Calculated properties

| compound | space group | case | theory | remark | result |
|---|---|---|---|---|---|
| Al3Pt2 | - | (10-10)-oriented film, thickness ~11 Å, Ti replacing the outermost Al atoms | DFT-PBEsol | - | density of states within about 0.2 eV of the Fermi level 0.561 states/eV per atom |
| MnLiPO4 | I-4 | Cu_Mn center, site fraction 1/5 | DFT-PBEsol | - | substitution energy 2.1 eV |
| GeSi3O8 | C2/m | F_O center (site 1 of 3), dopant: F, 6.25% | DFT-PBE | - | lattice constant a 8.676 Å; lattice constant b 5.554 Å; lattice constant c 4.367 Å; mean distance from the doped site to its 3 nearest neighbours 1.954 Å; change in volume per atom 3.787 % |
| Cu5Ni2 | C2/m | - | DFT-PBE | - | density of states within about 0.2 eV of the Fermi level 0.523 states/eV per atom |
| Sn2Sc2Te5 | Cm | - | DFT-PBE | - | transverse speed of sound in a polycrystal 1.971 km/s; elastic Debye temperature 204.6 K |
| C | Fd-3m | P_C center, site fraction 1/54 | DFT-r2SCAN | doubtful: it includes the strain energy of another functional's geometry | substitution energy 6.8 eV |
| Ni3C | R-3c | Mn substituting for Ni, 1 in 24 | DFT-PBEsol | - | substitution energy 0.1 eV |
| CdHgSeTe | P3m1 | (11-20) surface, 6.6 Å film | DFT (LDA) | - | electron affinity 4.4 eV |
| NiCrTe2 | - | (11-20)-oriented film, approximately 8 Å thick | DFT (LDA) | - | work function 4.7 eV |
| Pb2ZrTiO6 | Cm | neutral Pb vacancy (site 1 of 2), 30-atom cell, from the pure elements | r2SCAN+rVV10 | doubtful: it includes the strain energy of another functional's geometry | defect formation energy 5.3 eV |
| BiK2SbTe4(010) surface | C2/m | d_slab = 11.2 Å | DFT-PBEsol | - | ionization energy 4.4 eV |
| Li2H2SeO5 | P21 | N substituting for O (site 3 of 5), 10% N | WC | - | net spin moment of the cell 1 μB; largest spin moment on one atom 0.299 μB |
| silver subfluoride (Ag2F) | - | (10-10) surface, d_slab = 10.2 Å | DFT-PBE | - | work function 5.0 eV |
| c-BAs(110) surface | - | d_slab = 5.1 Å | PET-OMat-S+D3(BJ) (machine-learned potential) | - | surface energy 1.9 J/m2 |
| SrAg4SbBi | R3m | Cd_Ag center (next to 9 Ag, 1 Bi, 3 Sb and 1 Sr), site fraction 1/16 | DFT-PBEsol | - | substitution energy 0.2 eV |
| Y2AlSi2 | Immm | (100) surface, 4.1 Å film | DFT-r2SCAN | - | work function 3.5 eV |